Computed values

r²SCAN gives La2RhAl4Si2 (I4/mmm) a ρ_calc of 4.92 g/cc, an E_compound − E_competing phases of 25 meV per atom, a cohesive energy of 4.88 eV/atom and a total DOS at the Fermi energy of 0.36 per eV per atom.

r²SCAN predicts that LaIr2GaSi (P4/nmm) has a ρ_calc of 11.38 g/cc, an E_compound − E_competing phases of -36 meV per atom, a cohesive energy of 6.15 eV/atom and a total DOS at the Fermi energy of 0.62 per eV per atom.

r2SCAN+rVV10 predicts that Y2Se2S (Immm) has a ρ_calc of 4.45 g/cc, an E_compound − E_competing phases of 37 meV per atom and a cohesive energy of 5.67 eV/atom.

r²SCAN predicts that K2Sc2B2TeO10 (P21/c) has a ρ_calc of 4.02 g/cc, an E_compound − E_competing phases of 37 meV per atom and a cohesive energy of 5.67 eV/atom.

r2SCAN+rVV10 gives AgNi(CN)4 (Cmcm) a ρ_calc of 2.84 g/cc, an E_compound − E_competing phases of 545 meV per atom and a cohesive energy of 5.28 eV/atom.

r2SCAN+rVV10 predicts that Y6GaS4 (Cmcm) has a ρ_calc of 4.86 g/cc, an E_compound − E_competing phases of -5 meV per atom, a cohesive energy of 5.62 eV/atom and a total DOS at the Fermi energy of 0.48 per eV per atom.

Experiment gives BeTe (F-43m) a density of 5.1 g/cm³ (zincblende) and a cohesive energy of 661 kJ/mol (heats of formation). r²SCAN predicts that zinc-blende BeTe has a ρ_calc of 5.01 g/cc, an E_compound − E_competing phases of -465 meV per atom and a cohesive energy of 3.50 eV/atom.

In experiments on ZrSi (FeB type, Pnma), the density is 5.65 g/cm³ (x-ray). r²SCAN predicts that ZrSi (Fm-3m) has a ρ_calc of 5.03 g/cc, a cohesive energy of 5.93 eV/atom and a total DOS at the Fermi energy of 0.197 per eV per atom.

r²SCAN gives RuNbO4 (C2/m) (no spin) a ρ_calc of 6.43 g/cc, a cohesive energy of 6.04 eV/atom and a total DOS at the Fermi energy of 0.563 per eV per atom.

r²SCAN predicts that Hf7NbO16 (P1) has a ρ_calc of 9.99 g/cc, an E_compound − E_competing phases of 42 meV per atom and a cohesive energy of 7.65 eV/atom.

In the lab, Ac2S3 (cubic, I-43d) shows a density of 6.75 g/cm³ (298 K). r²SCAN predicts that Ac2S3 (Pnma) has a ρ_calc of 6.54 g/cc, an E_compound − E_competing phases of -76 meV per atom and a cohesive energy of 5.72 eV/atom.

r2SCAN+U predicts that Sc11CrW12O48 (P2/m) has a ρ_calc of 6.99 g/cc and an E_compound − E_competing phases of 1 meV per atom.

r²SCAN gives V2O(AsO4) (C2/m) a ρ_calc of 4.45 g/cc, an E_compound − E_competing phases of 216 meV per atom, a cohesive energy of 5.33 eV/atom and a total DOS at the Fermi energy of 0.30 per eV per atom.

r²SCAN predicts that TiTa5C6 (C2/m) has a ρ_calc of 12.94 g/cc, an E_compound − E_competing phases of 1 meV per atom, a cohesive energy of 8.25 eV/atom and a total DOS at the Fermi energy of 0.29 per eV per atom.

PBEsol predicts that TiGa2 (I41/amd) has a ρ_calc of 6.85 g/cc, an E_compound − E_competing phases of -24 meV per atom and a total DOS at the Fermi energy of 0.33 per eV per atom.

r²SCAN gives BaSrHfZrO6 (F-43m) a ρ_calc of 6.80 g/cc, an E_compound − E_competing phases of 26 meV per atom and a cohesive energy of 6.89 eV/atom.

r2SCAN+D4 predicts that Hf2SiAsTe2 (P-4m2) has a ρ_calc of 8.52 g/cc, an E_compound − E_competing phases of 42 meV per atom and a total DOS at the Fermi energy of 0.21 per eV per atom.

When SrZrO3 (Pnma) is measured, the density is 5.45 g/cm³. r2SCAN+rVV10 predicts that SrZrO3 (Cmcm) has a ρ_calc of 5.45 g/cc, an E_compound − E_competing phases of 7 meV per atom and a cohesive energy of 6.92 eV/atom.

r²SCAN gives Ru63Sb (Fmm2) a ρ_calc of 12.39 g/cc, an E_compound − E_competing phases of 20 meV per atom, a cohesive energy of 6.22 eV/atom and a total DOS at the Fermi energy of 0.74 per eV per atom.

r²SCAN gives La3Pd7Ge4 (Immm) a ρ_calc of 8.86 g/cc, an E_compound − E_competing phases of 65 meV per atom, a cohesive energy of 4.82 eV/atom and a total DOS at the Fermi energy of 0.62 per eV per atom.

Measurements on Cu3WO6 (Pa-3) find a density of 6620 kg/m³, or 6.62 g/cm³. r²SCAN gives Cu3WO6 (Pa-3) a ρ_calc of 6.69 g/cc, an E_compound − E_competing phases of 32 meV per atom and a cohesive energy of 5.03 eV/atom.

r2SCAN+rVV10 predicts that Sr3CuAu2 (Pnma) has a ρ_calc of 6.96 g/cc, an E_compound − E_competing phases of 11 meV per atom, a cohesive energy of 3.47 eV/atom and a total DOS at the Fermi energy of 0.43 per eV per atom.

r²SCAN gives CuZnPdO4 (Imma) a ρ_calc of 6.50 g/cc, an E_compound − E_competing phases of 78 meV per atom and a cohesive energy of 3.81 eV/atom.

r²SCAN predicts that PrHgTl (P63/mmc) has a ρ_calc of 11.07 g/cc, an E_compound − E_competing phases of -8 meV per atom and a total DOS at the Fermi energy of 0.39 per eV per atom.